Calculated properties

| Formula | Space group | Method | Remark | net magnetization [μB/atom] |
|---|---|---|---|---|
| MnHfAs | Pnma, orthorhombic | r2SCAN+rVV10 | - | 0.00 |
| CuTbAsO | P4/nmm, tetragonal | HSE06 | 4f moments left out | 0.04 |
| MnSc$_{15}$C$_8$ | P3m1, trigonal | r²SCAN | - | 0.16 |
| InPd$_3$Ti | P4/mmm, tetragonal | r²SCAN | - | 0.00 |
| Hg$_3$Se$_2$S | Cc, monoclinic | HSE06 | - | 0.00 |
| NaMg$_2$Si$_3$O$_9$H | P$\bar{1}$, triclinic | r²SCAN | - | 0.00 |
| Ga$_5$CuO$_8$ | F$\bar{4}$3m, cubic | HSE06 | - | 0.00 |
| Nb$_4$Ag$_2$O$_{11}$ | Cc, monoclinic | HSE06 | - | 0.00 |
| CuSmAsO | P4/nmm, tetragonal | HSE06 | 4f moments left out | 0.00 |
| In27AsP26 | F-43m | r2SCAN+rVV10 | - | 0.00 |
| CuAg$_2$RbTe$_2$ | C2/m, monoclinic | r2SCAN+rVV10 | - | 0.00 |
| RhSrGe$_3$ | I4mm, tetragonal | r²SCAN | - | 0.00 |
| Sc$_3$Pa | P$\bar{6}$m2, hexagonal | r²SCAN | - | 0.29 |
| HgNa$_2$SiSe$_4$ | I$\bar{4}$2m, tetragonal | r2SCAN+rVV10 | - | 0.00 |
| PtK$_2$Te$_2$ | Immm, orthorhombic | r²SCAN | - | 0.00 |
| SnGaCdSb$_3$ | Imm2, orthorhombic | r2SCAN+rVV10 | - | 0.00 |
| Li2GeVO5 | P4/nmm | r2SCAN+rVV10 | - | 0.00 |
| TaYN$_2$ | R$\bar{3}$m, rhombohedral | r²SCAN | - | 0.00 |
| Mo$_2$MgO$_4$ | Fd$\bar{3}$m, cubic | r2SCANh | - | 0.00 |
| Y7Zr8TaN16 | P-1 | r²SCAN | - | 0.00 |
| Pr$_3$Si$_2$S$_8$I | C2/c, monoclinic | r2SCAN+rVV10 | 4f moments left out | 0.00 |
| Ag16In8Al7BSe32 | I-4 | HSEsol | - | 0.00 |
| NaGeSbTe$_3$ | Cm, monoclinic | r2SCAN+rVV10 | - | 0.00 |
| CrFeCo4Al2 | R-3m | r²SCAN | - | 1.01 |
| RuBa$_3$O$_6$ | P2$_1$/c, monoclinic | r²SCAN | - | 0.00 |
| BeCu$_2$GeS$_4$ | I$\bar{4}$, tetragonal | r2SCANh | - | 0.00 |
| SmCu2Si2 | I4/mmm | r²SCAN | 4f moments left out | 0.00 |
| Y3GaC3 | Pmma | r2SCAN+rVV10 | - | 0.00 |
| InPd$_{14}$Mg | P4/mmm, tetragonal | r²SCAN | - | 0.00 |
| Li2Mn3Si3O10 | C2/c | r2SCAN+U | - | 0.00 |
| MgCs$_4$Cl$_6$ | R$\bar{3}$c, rhombohedral | r2SCAN+rVV10 | - | 0.00 |
| Mg$_2$Sr$_2$P$_3$ | C2/m, monoclinic | r2SCAN+rVV10 | - | 0.00 |